When electrons in the conduction band of ordered Mg0.5Zn0.5Se (P3m1) is calculated with r2SCAN + SOC, the Seebeck coefficient at 900 K (doping 1e+18 per cm³) is -400 μV/K, the Seebeck coefficient at 900 K (doping 1e+19 per cm³) is -215 μV/K and the Seebeck coefficient at 900 K (doping 1e+20 per cm³) is -120 μV/K.
We ran HSE06 + SOC on electrons in the conduction band of As2BaIn2 (P2/m) and found that its Seebeck coefficient at 900 K (doping 1e+18 per cm³) is -378 μV/K, its Seebeck coefficient at 900 K (doping 1e+19 per cm³) is -231 μV/K and its Seebeck coefficient at 900 K (doping 1e+20 per cm³) is -124 μV/K.
We ran r2SCAN + SOC on electrons in the conduction band of CuRb2S4V (Fddd) (remark: The undoped crystal's own electrons and holes change the coefficient by 10 μV/K or more up to 10¹⁸ per cm³ at 900 K, and the second set's often at heavier doping and lower temperature too. Those values hang on the gap, and on giving electrons and holes the same relaxation time. r2SCAN usually makes a gap too narrow. HSE06 gives these bands a gap of 2.32 eV) and found that its Seebeck coefficient at 900 K (doping 1e+18 per cm³) is -731 μV/K, its Seebeck coefficient at 900 K (doping 1e+19 per cm³) is -593 μV/K, its Seebeck coefficient at 900 K (doping 1e+20 per cm³) is -395 μV/K and its Seebeck coefficient at 900 K (doping 1e+21 per cm³) is -198 μV/K.
When p-type carriers in Ag3S4Sb (Pmn2_1) is calculated with HSE06 + SOC, the Seebeck coefficient at 900 K (doping 1e+18 per cm³) is 719 μV/K, the Seebeck coefficient at 900 K (doping 1e+19 per cm³) is 529 μV/K, the Seebeck coefficient at 900 K (doping 1e+20 per cm³) is 336 μV/K and the Seebeck coefficient at 900 K (doping 1e+21 per cm³) is 164 μV/K.
When p-type carriers in potassium difluorophosphate (Pnma) is calculated with HSE06 + SOC (remark: The holes are so heavy that they may hop rather than move in bands, which the calculation assumes), the Seebeck coefficient at 900 K (doping 1e+18 per cm³) is 826 μV/K, the Seebeck coefficient at 900 K (doping 1e+19 per cm³) is 628 μV/K, the Seebeck coefficient at 900 K (doping 1e+20 per cm³) is 429 μV/K and the Seebeck coefficient at 900 K (doping 1e+21 per cm³) is 228 μV/K.
When p-type carriers in As2BaO8Zr (C2/m) is calculated with r2SCAN + SOC, the Seebeck coefficient at 900 K (doping 1e+18 per cm³) is 835 μV/K, the Seebeck coefficient at 900 K (doping 1e+19 per cm³) is 637 μV/K, the Seebeck coefficient at 900 K (doping 1e+20 per cm³) is 439 μV/K and the Seebeck coefficient at 900 K (doping 1e+21 per cm³) is 242 μV/K.
When electrons in the conduction band of LaO12Sb5 (R-3m) is calculated with HSE06 + SOC, the Seebeck coefficient at 900 K (doping 1e+18 per cm³) is -758 μV/K, the Seebeck coefficient at 900 K (doping 1e+19 per cm³) is -559 μV/K, the Seebeck coefficient at 900 K (doping 1e+20 per cm³) is -361 μV/K and the Seebeck coefficient at 900 K (doping 1e+21 per cm³) is -160 μV/K.
We ran r2SCAN + SOC on p-type carriers in β-BBO (barium metaborate) (remark: The holes are so heavy that they may hop rather than move in bands, which the calculation assumes) and found that its Seebeck coefficient at 900 K (doping 1e+18 per cm³) is 780 μV/K, its Seebeck coefficient at 900 K (doping 1e+19 per cm³) is 582 μV/K, its Seebeck coefficient at 900 K (doping 1e+20 per cm³) is 383 μV/K and its Seebeck coefficient at 900 K (doping 1e+21 per cm³) is 180 μV/K.
We ran HSE06 + SOC on electrons in the conduction band of digallium trisulfide (Cm) and found that its Seebeck coefficient at 900 K (doping 1e+18 per cm³) is -606 μV/K, its Seebeck coefficient at 900 K (doping 1e+19 per cm³) is -411 μV/K, its Seebeck coefficient at 900 K (doping 1e+20 per cm³) is -235 μV/K and its Seebeck coefficient at 900 K (doping 1e+21 per cm³) is -99 μV/K.
When p-type carriers in Ag2O5S2Sc2Sr3 (I4/mmm) is calculated with r2SCAN + SOC, the Seebeck coefficient at 900 K (doping 1e+18 per cm³) is 715 μV/K, the Seebeck coefficient at 900 K (doping 1e+19 per cm³) is 516 μV/K, the Seebeck coefficient at 900 K (doping 1e+20 per cm³) is 318 μV/K and the Seebeck coefficient at 900 K (doping 1e+21 per cm³) is 124 μV/K.
When p-type carriers in Li2NbO3 (C2/m) is calculated with r2SCAN + SOC (remark: The undoped crystal's own electrons and holes change the coefficient by 10 μV/K or more up to 10¹⁸ per cm³ at 600 K and up to 10¹⁹ at 900 K, and the second set's often at heavier doping and lower temperature too. Those values hang on the gap, and on giving electrons and holes the same relaxation time. r2SCAN usually makes a gap too narrow. HSE06 gives these bands a gap of 1.64 eV), the Seebeck coefficient at 900 K (doping 1e+18 per cm³) is 27 μV/K, the Seebeck coefficient at 900 K (doping 1e+19 per cm³) is 318 μV/K, the Seebeck coefficient at 900 K (doping 1e+20 per cm³) is 380 μV/K and the Seebeck coefficient at 900 K (doping 1e+21 per cm³) is 194 μV/K.
When electrons in the conduction band of Ba2OSb2Zn2 (P6_3/mmc) is calculated with HSE06 + SOC, the Seebeck coefficient at 900 K (doping 1e+18 per cm³) is -562 μV/K, the Seebeck coefficient at 900 K (doping 1e+19 per cm³) is -419 μV/K, the Seebeck coefficient at 900 K (doping 1e+20 per cm³) is -228 μV/K and the Seebeck coefficient at 900 K (doping 1e+21 per cm³) is -80 μV/K.
When p-type carriers in indium monoantimonide is calculated with HSE06 + SOC, the Seebeck coefficient at 900 K (doping 1e+18 per cm³) is -58 μV/K, the Seebeck coefficient at 900 K (doping 1e+19 per cm³) is 198 μV/K and the Seebeck coefficient at 900 K (doping 1e+20 per cm³) is 175 μV/K.
When holes in ZrSnF6 (P2/c) is calculated with r2SCAN + SOC, the Seebeck coefficient at 900 K (doping 1e+18 per cm³) is 752 μV/K, the Seebeck coefficient at 900 K (doping 1e+19 per cm³) is 553 μV/K, the Seebeck coefficient at 900 K (doping 1e+20 per cm³) is 357 μV/K and the Seebeck coefficient at 900 K (doping 1e+21 per cm³) is 175 μV/K.
We ran HSE06 + SOC on p-type carriers in stannite-type CuGaS4Zn2 and found that its Seebeck coefficient at 900 K (doping 1e+18 per cm³) is 756 μV/K, its Seebeck coefficient at 900 K (doping 1e+19 per cm³) is 558 μV/K, its Seebeck coefficient at 900 K (doping 1e+20 per cm³) is 362 μV/K and its Seebeck coefficient at 900 K (doping 1e+21 per cm³) is 178 μV/K.
When electrons in CuCdAlTe3 (Cm) is calculated with HSE06 + SOC, the Seebeck coefficient at 900 K (doping 1e+18 per cm³) is -524 μV/K, the Seebeck coefficient at 900 K (doping 1e+19 per cm³) is -340 μV/K and the Seebeck coefficient at 900 K (doping 1e+20 per cm³) is -201 μV/K.
When electrons in the conduction band of ordered Ba2AuAs0.5P0.5 (P2/m) is calculated with HSE06 + SOC, the Seebeck coefficient at 900 K (doping 1e+18 per cm³) is -533 μV/K, the Seebeck coefficient at 900 K (doping 1e+19 per cm³) is -404 μV/K, the Seebeck coefficient at 900 K (doping 1e+20 per cm³) is -217 μV/K and the Seebeck coefficient at 900 K (doping 1e+21 per cm³) is -76 μV/K.
We ran HSE06 + SOC on electrons in AsPO5 (C2/c) and found that its Seebeck coefficient at 900 K (doping 1e+18 per cm³) is -610 μV/K, its Seebeck coefficient at 900 K (doping 1e+19 per cm³) is -412 μV/K, its Seebeck coefficient at 900 K (doping 1e+20 per cm³) is -223 μV/K and its Seebeck coefficient at 900 K (doping 1e+21 per cm³) is -85 μV/K.
When holes in Mg2TeSe (Cm) is calculated with HSE06 + SOC, the Seebeck coefficient at 900 K (doping 1e+18 per cm³) is 697 μV/K, the Seebeck coefficient at 900 K (doping 1e+19 per cm³) is 498 μV/K, the Seebeck coefficient at 900 K (doping 1e+20 per cm³) is 300 μV/K and the Seebeck coefficient at 900 K (doping 1e+21 per cm³) is 110 μV/K.
We ran HSE06 + SOC on holes in Ga4SnSb2Te (I-42m) and found that its Seebeck coefficient at 900 K (doping 1e+18 per cm³) is 296 μV/K, its Seebeck coefficient at 900 K (doping 1e+19 per cm³) is 364 μV/K, its Seebeck coefficient at 900 K (doping 1e+20 per cm³) is 190 μV/K and its Seebeck coefficient at 900 K (doping 1e+21 per cm³) is 79 μV/K.
We ran r2SCAN + SOC on electrons in the conduction band of Hf2Ru3Sb2 (R3m) (remark: The undoped crystal's own electrons and holes change the coefficient by 10 μV/K or more up to 10¹⁹ per cm³ at 600 K and up to 10²⁰ at 900 K, and the second set's often at heavier doping and lower temperature too. Those values, of which some even have their sign reversed, hang on the gap, and on giving electrons and holes the same relaxation time. HSE06 gives these bands a gap of 1.05 eV) and found that its Seebeck coefficient at 900 K (doping 1e+18 per cm³) is 328 μV/K, its Seebeck coefficient at 900 K (doping 1e+19 per cm³) is 217 μV/K, its Seebeck coefficient at 900 K (doping 1e+20 per cm³) is -419 μV/K and its Seebeck coefficient at 900 K (doping 1e+21 per cm³) is -298 μV/K.
When p-type carriers in Au2BaP4 (Fddd) is calculated with HSE06 + SOC, the Seebeck coefficient at 900 K (doping 1e+18 per cm³) is 299 μV/K, the Seebeck coefficient at 900 K (doping 1e+19 per cm³) is 412 μV/K, the Seebeck coefficient at 900 K (doping 1e+20 per cm³) is 231 μV/K and the Seebeck coefficient at 900 K (doping 1e+21 per cm³) is 62 μV/K.
We ran HSE06 + SOC on p-type carriers in GeSe3Si (C2/m) and found that its Seebeck coefficient at 900 K (doping 1e+18 per cm³) is 665 μV/K, its Seebeck coefficient at 900 K (doping 1e+19 per cm³) is 467 μV/K, its Seebeck coefficient at 900 K (doping 1e+20 per cm³) is 269 μV/K and its Seebeck coefficient at 900 K (doping 1e+21 per cm³) is 77 μV/K.
When holes in Ba2Si5N8 (Pmn21) is calculated with HSE06 + SOC, the Seebeck coefficient at 900 K (doping 1e+18 per cm³) is 768 μV/K, the Seebeck coefficient at 900 K (doping 1e+19 per cm³) is 570 μV/K, the Seebeck coefficient at 900 K (doping 1e+20 per cm³) is 371 μV/K and the Seebeck coefficient at 900 K (doping 1e+21 per cm³) is 172 μV/K.